First-principles data

* low-density non-crystalline InGaZnO4 (mass density 5.24 g/cm³), Zn atom (bonded to 4 O; 2.78 Å from the defect) at an O vacancy (charge +2; the missing O was bonded to 1 Ga and 3 Zn; nearest metals Zn at 1.8 Å, Ga at 2.0 Å, Zn at 2.8 Å, Zn at 2.8 Å and In at 3.5 Å): LAK on r2SCAN geometries (remark: such values missed their lab check; a learned potential made the glass; includes a lasting rearrangement of the glass) zinc-67 quadrupolar coupling C_Q -45.3 MHz